Density: calculated and measured

Ir3Si (I4/mcm). Calculations give 18.48 g/cm³ with PBEsol, 18.31 g/cm³ with r2SCAN and 17.84 g/cm³ with BEEF-vdW. In the lab it is 18.511 g/cm³ (X-ray) and 18.52 g/cm³ (SeTl type).

NaSn4(PO4)3 (R3c). Calculations give 4.2 g/cm³ with r2SCAN+rVV10 and 3.98 g/cm³ with r2SCAN. Experiment gives 4.099 g/cm³ (calculated from X-ray cell, X-ray diffraction).

Ni3GeTe2 (P63/mmc). Calculations give 7.795 g/cm³ with r2SCAN+D3(BJ), 7.43 g/cm³ with r2SCAN, 7.26 g/cm³ with PBE, 7.88 g/cm³ with PBEsol and 7.7 g/cm³ with r2SCAN+rVV10. In the lab it is 7.89 g/cm³ (hexagonal, X-ray density).

Al5C3N (P63mc). Calculations give 3.04 g/cm³ with r2SCANh, 3.02 g/cm³ with r2SCAN, 3.03 g/cm³ with r2SCAN+rVV10, 2.97 g/cm³ with PBE, 3.014 g/cm³ with PBEsol and 3.03 g/cm³ with HSE06. In the lab it is 3.039 g/cm³ (X-ray density, X-ray diffraction).